Calculated properties

Compound, Case, Functional, Remark, Result
surface reaction HCOOH_ads → HCOO_ads + H_ads on Rh(111) with 3.0 × 10¹⁴ cm⁻² of preadsorbed PF3, in-plane cell area 1.01 nm², optB88-vdW//rev-vdW-DF2, not checked against measurements, reaction energy with each species adsorbed separately -0.57 eV
surface reaction CH3OH* + F* ⟶ CH3O* + HF* on the Ir(100) slab, -, rev-vdW-DF2, not checked against measurements, reaction energy with each species adsorbed separately -0.01 eV
amorphous MgAl2O4, "reaction Al-O + HF → Al-F + H-O of one molecule with one Al-O bond, mean over 3 typical bonds", PBE0-D3(BJ) on r2SCAN+rVV10 geometries, the same calculation in r2SCAN+rVV10 missed its lab check on reaction energies; a learned potential made the glass; the search is unsure in glasses with a metal; many such bonds gave no path; at some sites the attacked bond doesn't fully break; at some sites it includes a lasting rearrangement of the glass, reaction energy relative to the gas-phase molecule and the pristine glass (negative = exothermic) -0.34 eV
F-terminated Si(110) with one F per top-layer Si atom, "etch step (*Si)(*SiF)SiF2 + Cl(g) → (*Si)SiClF2 + *SiF• (Cl• breaking the Si-Si chain bond; once the site has reacted with 1 F2), surface area of 1.25 nm² per cell", rev-vdW-DF2//r2SCAN+rVV10, not checked against measurements; without the halogen atom's spin-orbit coupling, ΔE_rxn (separated reactants → product) -1.76 eV
clean (110) surface of Nb, "reaction WF6 → WF5* + F* (dissociative adsorption), A = 1.23 nm² per surface cell", r2SCAN+rVV10, not checked against measurements, "E(product, best site found) − E(separated reactants) -4.97 eV"
(0001) face of beta-Si3N4 carrying 6.0 NH2 and 6.0 NH groups per square nanometer, "etch step (*N)SiF3 + Cl2(g) → *NCl + SiClF3(g) (Cl2 breaking the last Si-N back bond; once the site has reacted with 2 HF; the site also has a dative bond), simulation cell of 1.50 nm²", r2SCAN+rVV10, not checked against measurements; other bonds change too; the by-product is still bonded; the reference surface relaxed to a lower form, adsorbed product complex energy with respect to the isolated reactants -0.64 eV; energy required to desorb the volatile reaction product 0.65 eV
otherwise clean GaSb(110), "reaction C2H5* + H* → C2H6(g) (recombinative desorption) at two bonded surface atoms (Ga-C2H5 and Sb-H), 1.58 nm² cell", HSE06-D3(BJ)//r2SCAN+rVV10, not checked against measurements, "energy change of reaction, final state = separated products -0.24 eV; reaction energy to the adsorbed products, before desorption -0.56 eV; energy cost of desorbing the gaseous product from the surface 0.32 eV"
the reaction cyclo[C(CH2CH3)(SiCl3)CHCHCHCH]* → cyclo[C(CH2CH3)(SiCl2)CHCHCHCH]* + Cl* on Ni/Si-terminated NiSi(010) (axes b < a < c), -, optB88-vdW//rev-vdW-DF2, not checked against measurements, reaction energy with each species adsorbed separately -1.16 eV
SiCl3OH_ads → SiCl2OH_ads + Cl_ads on silicon-terminated Mo5Si3(110), -, optB88-vdW//rev-vdW-DF2, not checked against measurements, reaction energy with each species adsorbed separately -1.60 eV
reaction Al(N(CH3)2)(MeCp)* → Al(MeCp)* + N(CH3)2* on Al-terminated D023-ZrAl3(110), -, r2SCAN+rVV10//rev-vdW-DF2, this method puts whole depositions too far uphill, reaction energy with each species adsorbed separately -0.18 eV
the reaction Si2H6* → 2 SiH3* on Ru(10-15) precovered with 2.4 Me-amd per nm², "1.69 nm² cell, Me-amd: N,N'-dimethylacetamidinate", rev-vdW-DF2, not checked against measurements; an adsorbate has partly split; an adsorbed state may be short-lived; it may split as it lands, reaction energy with each species adsorbed separately -0.67 eV
"hydroxylated bixbyite Y2O3(111), with 3.1 bridging OH per nm²", "etch step HBr(g) → Br (on 1 Y) + H (on 1 O) (HBr splitting its H-Br bond, starting over Y and O), 1.94 nm² cell", r2SCAN+rVV10, not checked against measurements, ΔE_rxn (separated reactants → product) -2.43 eV